First-principles data

We ran r2SCAN+D3(BJ)-ATM on Mg2Cd2CaZnO6 in Cm, no. 8 and found that its electron band mass is 0.29 m_0.